Li2B10H10 (space group P6422, no. 181) / DFT (r2SCAN) / bandgap pressure coefficient αP: -43.4 meV/GPa / calculated V(dE_g/dV): 0.77 eV / calculated logarithmic volume derivative of the minimum direct bandgap: 0.77 eV / bulk modulus: 17.7 GPa